Mg2O8Pt3 (space group R-3m) / r2SCAN / polaron-renormalized hole effective mass 4.0 mₑ